Formula	Symmetry	Case	Functional	Result
hexagonal Rh3W	#194	Na substituting for W, sublattice concentration 1/6	DFT-HSE06	ΔE_sub 2.0 eV
Al2SiTe	I-42d	(110) surface, 14.7 Å film	DFT-HSE06	valence band maximum below the vacuum level 5.3 eV
monoclinic Bi3In2Ca2(100) surface	#12	t_film = 8.1 Å	HSE03	vacuum work function 3.8 eV
monoclinic WMoSb3	#8	-	DFT-PBEsol	average volume per atom 21 Å^3/atom